Q: What does transition-state theory on rev-vdW-DF2//r²SCAN+rVV10 give for the reaction O-H* + Ru(EtCp)(dmpd) → O-Ru(EtCp)* + Hdmpd (Ru(EtCp)(dmpd) = (2,4-dimethylpentadienyl)(ethylcyclopentadienyl)ruthenium) at a full inhibitor layer of bis(dimethylamino)dimethylsilane (bound by SiMe2(NMe2)2 + H* → SiC4H12N* + C2H7N; 2.1 per nm²) on a-SiO2 with a surface OH coverage of 4.1 per nm² (1.45 nm² periodic slab, gas held at 10 Pa) (remark: not checked against measurements; one patch of a glass that a learned potential made; the slab has a lower form; with estimated vibrations)?
A: The log10 of the net rate per site in s⁻¹, ignoring competing reactions (150 °C) is -15.9, the log10 of the net rate per site in s⁻¹, ignoring competing reactions (250 °C) is -11.9 and the log10 of the net rate per site in s⁻¹, ignoring competing reactions (350 °C) is -9.1.

Task: estimate the transition-state theory on rev-vdW-DF2//r²SCAN+rVV10 result for the reaction HfCp(NMe2)3 → C11H22HfN3* + H* (by C-H scission; HfCp(NMe2)3 = (cyclopentadienyl)tris(dimethylamido)hafnium) at a full inhibitor layer of benzaldehyde (bound by benzaldehyde → C7H5O* + ½ H2; 2.5 per nm²), less one molecule per cell, on Ru (0001), bare (1.57 nm² periodic slab, gas held at 10 Pa) (remark: not checked against measurements; an unconfirmed saddle; assumes that the H is carried off; with estimated vibrations).
Answer: log10 of the net rate per site in s⁻¹, ignoring competing reactions (150 °C) -2.2, log10 of the net rate per site in s⁻¹, ignoring competing reactions (250 °C) -3.1 and log10 of the net rate per site in s⁻¹, ignoring competing reactions (350 °C) -3.7

Q: What does transition-state theory on r²SCAN+rVV10 give for the reaction Mo(CO)6 → Mo(CO)5* + CO at a full inhibitor layer of butyltrihydroxysilane (bound by Si(nBu)(OH)3 + NH2* → SiC4H11O3* + NH3; 3.4 per nm²) on amorphous Si3N4, surface groups: 4.3 NH2/nm² + 4.3 NH/nm² (1.16 nm² periodic slab, gas held at 10 Pa) (remark: not checked against measurements; from a constrained structure, not a true saddle; its edge-sharing tetrahedra may be unusually reactive; one patch of a glass that a learned potential made; the final products' energy is unknown; the slab has a lower form; with estimated vibrations)?
A: The log10 of the net rate per site in s⁻¹, ignoring competing reactions (150 °C) is -44.3, the log10 of the net rate per site in s⁻¹, ignoring competing reactions (250 °C) is -35.9 and the log10 of the net rate per site in s⁻¹, ignoring competing reactions (350 °C) is -30.2.

Task: estimate the transition-state theory on r²SCAN+rVV10 result for the reaction Mo(C6H6)2 → C12H11Mo* + H* (by C-H scission) at a full inhibitor layer of acetic acid (bound by AcOH → C2H3O2* + ½ H2; 7.4 per nm²), less one molecule per cell, on W (110), bare (1.48 nm² periodic slab, gas held at 10 Pa) (remark: not checked against measurements; a higher saddle may lie on the way; a lower path may exist; a product has no bond to the surface, and might desorb; a spectator ligand has slipped on or left its metal; a structure isn't fully relaxed; with estimated vibrations).
Answer: log10 of the net rate per site in s⁻¹, ignoring competing reactions (150 °C) -44.9, log10 of the net rate per site in s⁻¹, ignoring competing reactions (250 °C) -36.5 and log10 of the net rate per site in s⁻¹, ignoring competing reactions (350 °C) -30.7

Task: estimate the transition-state theory on HSE06-D3(BJ)//r²SCAN+rVV10 result for the reaction O-H* + MoCl5 → O-MoCl4* + HCl at a full inhibitor layer of butylsilane (bound by SiH3(nBu) + H* → SiC4H11* + H2; 2.7 per nm²), less one molecule per cell, on a-Al2O3 with a surface OH coverage of 7.2 per nm² (1.11 nm² periodic slab, gas held at 10 Pa) (remark: not checked against measurements; one patch of a glass that a learned potential made; the slab has a lower form; with estimated vibrations).
Answer: log10 of the net rate per site in s⁻¹, ignoring competing reactions (250 °C) 3.0, log10 of the net rate per site in s⁻¹, ignoring competing reactions (400 °C) 2.1 and log10 of the net rate per site in s⁻¹, ignoring competing reactions (550 °C) 1.6

Task: estimate the transition-state theory on r²SCAN+rVV10 result for the reaction O-H* + HfI4 → O-HfI3* + HI at a full inhibitor layer of (dimethylamino)trimethylsilane (bound by SiMe3(NMe2) + H* → SiC3H9* + C2H7N; 2.5 per nm²), less one molecule per cell, on a-HfO2 with a surface OH coverage of 6.7 per nm² (1.19 nm² periodic slab, gas held at 10 Pa) (remark: not checked against measurements; a higher saddle may lie on the way; a lower path may exist; from a constrained structure, not a true saddle; one patch of a glass that a learned potential made; the rate leaves out the wait in a deeper state, so may be far too fast; the top may be a constrained point on the way into the layer; with estimated vibrations).
Answer: log10 of the net rate per site in s⁻¹, ignoring competing reactions (150 °C) 2.8, log10 of the net rate per site in s⁻¹, ignoring competing reactions (250 °C) 2.3 and log10 of the net rate per site in s⁻¹, ignoring competing reactions (350 °C) 1.7